DFT results

Compound & Symmetry & System & Theory & Remark & Result \\
\hline
Li$_{2}$SnO$_{3}$ & Cmc2$_{1}$ & - & DSH & - & computed band gap 5.4 eV \\
MgCd3SeTe3 & Cm & - & r2SCAN & - & V/N 33 Å³ per atom \\
LaRhP & I4$_{1}$md & - & r2SCAN & without LO-TO splitting & maximum zone-center phonon frequency (no LO-TO splitting) 316 cm^-1 \\
RbKNaP & F-43m & - & MACE-MPA-0 (machine-learned potential) & - & lowest zone-centre optic mode frequency (negative when imaginary) 86.69 cm^-1 \\
Zn$_{2}$N & Pnnm & - & HSEsol & - & V/N 12 Å³ per atom \\
Pd$_{2}$Sn$_{3}$ & P$\bar{3}$m1 & - & HISS & - & computed band gap 0.0 eV \\
Sc2YAl2N5 & R3m & +3% biaxial strain in the (0001) plane & HISS & - & lowest zone-centre optic mode frequency (negative when imaginary) 93.33 cm^-1 \\
KInC$_{2}$O$_{6}$ & R$\bar{3}$ & (0001) biaxial strain, ε = +1.6% & r2SCAN & - & lowest zone-centre optic mode frequency (negative when imaginary) 110.8 cm^-1; average high-frequency dielectric constant 2.622; orientationally averaged refractive index in the long-wavelength limit 1.619; signed birefringence (n$_{ε}$ − n$_{ω}$) -0.231 \\
Hg$_{2}$Ag$_{3}$ & C2/m & - & BEEF-vdW & - & density of states N(E) averaged over approximately E$_{F}$ ± 0.2 eV 0.267 states/eV per atom \\
MgCu$_{2}$Zn$_{2}$O$_{5}$ & R3m & cell parameters taken from MgCd$_{2}$Zn$_{2}$O$_{5}$ & SevenNet-l3i5 (machine-learned potential) & - & lowest zone-centre optic mode frequency (negative when imaginary) 45.53 cm^-1 \\
W$_{2}$RuCu & Cmmm & cell parameters taken from W$_{2}$RuPt & PBEsol & doubtful & avg. Fermi velocity v$_{F}$ 4.583 10⁵ m/s \\
Al$_{2}$Sn$_{2}$Se$_{3}$S & Fmm2 & uniaxial strain ε = -4.5% along [010] & r2SCAN & without LO-TO splitting & maximum zone-center phonon frequency (no LO-TO splitting) 449 cm^-1 \\